bare Cu(111), surface Cu atom (bonded to 9 Cu, and to Mo of the adsorbate; 0.1 Å below the adsorbate-free surface's top heavy atom; one of 2 alike) beside the adsorbed product of the step MoCl3* → MoCl2* + Cl* (earlier: MoCl5 dissociates at its bond to Cl, then the fragment gives Cl to the face), coverage 1.14 per nm² by PBEsol ΔSCF on r2SCAN+rVV10 geometries (remark: its lab check passed, but had no case like this; the product may have lower forms) -> binding energy E<sub>b</sub> of the copper 2p3/2 level with respect to the Fermi energy after calibration to one experimental line 932.84 eV, Cu 2p3/2 chemical shift referenced to the substrate's own Cu 2p3/2 line 0.03 eV